Calculated properties

1. amorphous Al2O3 with 7.2 OH per 100 Å² of surface, (3-aminopropyl)triethoxysilane adsorbed, 1.11 nm² cell, gas at 10 Pa: transition-state theory on rev-vdW-DF2//r2SCAN+rVV10 (remark: not checked against measurements; crowded by its periodic images; one patch of a glass that a learned potential made; the slab has a lower form) log10 of the equilibrium fractional coverage by the intact molecule, ignoring reactions (250 °C) 0.0